Calculated properties

We ran LDA on Al3N8Sc2Y3 (Cm) and found that its formation energy from the elements is -2.0 eV per atom.

In experiments on unstrained AsGa (sphalerite, F-43m), the band gap is 1.42 eV (298 K). When AsGa (constrained to the GaP lattice) is calculated with LDA, the calculated energy gap is 1.1 eV.

When Al2GaN4Sc (Pm) is calculated with PBEsol, the a-axis lattice constant is 5.142 Å, the b-axis length is 3.220 Å, the lattice parameter c is 5.598 Å, the density is 4.025 g/cm^3, the mean nearest-neighbour (NN) spacing is 1.919 Å and the ∠(a, c) of the conventional cell is 90.18 °.

We ran HSE06@PBE on CaCH2O3Cl (C2/m) (-1.5% equibiaxial strain in (001), other strain components zero) and found that its calculated energy gap is 5.2 eV.

When ordered Ta1.5Nb0.5O5 (Amm2) (uniaxial strain ε = +1.5% along [100]) is calculated with PBEsol, the a-axis lattice constant is 7.250 Å, the b-axis length is 7.157 Å, the lattice parameter c is 9.410 Å, the density is 5.412 g/cm^3, the mean nearest-neighbour (NN) spacing is 1.869 Å and the shortest Nb–X distance (X in the first shell) is 1.854 Å.

When TaNb3N4 (Pmm2) (-3% biaxial strain in the (001) plane, other dimensions held) is calculated with PBE (remark: doubtful), the energy relative to the unstrained structure is 50.65 meV per atom.

In the lab, Pd (Fm-3m) shows a bulk modulus of 176 GPa (cast). We ran PBEsol on Pd and found that its bulk modulus K is 205 GPa.

When In2O6W (P4_2/mnm) ((001) biaxial strain, ε = -2%) is calculated with PBE, the a-axis lattice constant is 4.779 Å, the lattice parameter c is 9.790 Å, the density is 7.566 g/cm^3, the mean nearest-neighbour (NN) spacing is 1.971 Å, the shortest W–X distance (X in the first shell) is 1.923 Å and the distance from tungsten to the furthest atom in its first coordination sphere is 1.935 Å.

When C2S4Zn (P2_1/c) is calculated with LDA (remark: doubtful: it includes the strain energy of another functional's geometry), the formation energy from the elements is 0.0 eV per atom.

When CHfN2Nb2 (P3m1) ((11-20) biaxial strain, ε = -1%) is calculated with r2SCAN, the DOS within ~0.2 eV of EF is 0.401 states/eV per atom, the energy relative to the unstrained structure is 4.098 meV per atom and the mean in-plane normal stress in the tension-positive convention is -5.811 GPa.

When CsK2MnF7 (P4/mbm) is calculated with r2SCAN, the total magnetic moment per atom is 0.3 μB per atom.

We ran revPBE on Ga3PSb2 (Imm2) and found that its calculated Eg (direct) is 0.241 eV.

When BaNi2GeIn (I4mm) is calculated with WC, the calculated energy gap is 0.0 eV.

When Cu2CdSiSe4 (I-4) (+1.5% uniaxial strain along [001]) is calculated with PET-MAD-S 1.6 (machine-learned potential), the average volume per atom is 23 Å^3/atom.

We ran PBE on Mn6SnBi (P-6m2) (-2% biaxial strain in the (11-20) plane) and found that its relative change in the (11-20) interplanar spacing is 1.753 %.

We ran PBEsol on B2 MgSc (Pm-3m) (+0.8% uniaxial strain along [110]) and found that its DOS within ~0.2 eV of EF is 1.234 states/eV per atom, its mean Fermi velocity ⟨vF⟩ is 3.154 10⁵ m/s, its energy relative to the unstrained structure is 0.261 meV per atom and its σ_uniaxial (tensile > 0) is 0.566 GPa.

When InCu3O2 (Pmma) is calculated with LAK, the DOS within ~0.4 eV of EF is 0.114 states/eV per atom.

We ran SevenNet-l3i5 (machine-learned potential) on NiPtSi4Ti2 (Pm) and found that its formation energy from the elements is -0.5 eV per atom.

When C4Ta3Zr3 (P-3m1) (at 5 GPa) is calculated with PET-OMat-S (machine-learned potential), the average volume per atom is 14 Å^3/atom.

When HgMnSSe (P3m1) is calculated with PET-OMat-S (machine-learned potential), the average volume per atom is 26 Å^3/atom.

When Au3CuSn4 (P-3m1) (uniaxial strain ε = +1.6% along [1-100]) is calculated with PET-MAD-S 1.6 (machine-learned potential), the energy relative to the unstrained structure is 0.835 meV per atom and the σ_uniaxial (tensile > 0) is 0.757 GPa.

We ran LAK on N3Pb3V (Cmcm) and found that its DOS within ~0.4 eV of EF is 0.250 states/eV per atom.

We ran r2SCAN on MoReS2Te2 (Imm2) and found that its average volume per atom is 22 Å^3/atom.

We ran GFN1-xTB (tight binding) on ordered Al0.25Ga0.75N (Pm) and found that its average volume per atom is 13 Å^3/atom.

When SnCdGe2N4 (Cm) is calculated with PET-MAD-S 1.6 (machine-learned potential), the formation energy from the elements is 0.1 eV per atom.

We ran MS2 on CN2Ta2W (P3m1) and found that its DOS within ~0.2 eV of EF is 0.094 states/eV per atom.

We ran PBE on an ultrathin sheet of GePt3Se4 (remark: doubtful) and found that its conduction band minimum below the vacuum level is 5.3 eV.

When ordered Hf0.25Zr0.75S2 (I-42m) is calculated with PBEsol (remark: doubtful: it includes the strain energy of another functional's geometry), the formation energy from the elements is -1.4 eV per atom.

We ran PBE+D2 on B5N8Sb3 (Pmm2) (at 1 GPa) and found that its DOS within ~0.4 eV of EF is 0.324 states/eV per atom.

We ran PBE on HfO4V (Cmmm) (uniaxial strain ε = -0.5% along [001]) and found that its total magnetic moment per atom is 0.2 μB per atom.

When O4ScTa (Cmmm) is calculated with SevenNet-0 (machine-learned potential), the average volume per atom is 12 Å^3/atom.

When cristobalite-type GeO2 (P4_12_12) (uniaxial strain ε = -0.5% along [110]) is calculated with PBEsol, the mean lateral strain ε_lat is 0.107 %.